At the optB86b-vdW level, a parallel MoSi2N4 bilayer with the top layer sliding from AbBcBbA BcCaCcB to AbBcBbA CaAbAaC stacking (-2% in-plane biaxial strain, sites labeled bottom to top, uppercase for anions and lowercase for cations) (remark: not checked against measurements) shows an energy per unit length of a shear soliton (FK model) of 1.453 eV/nm, a tensile domain-wall energy per unit length in the FK model of 2.489 eV/nm and a domain wall width w_tensile (FK model) of 13.50 nm.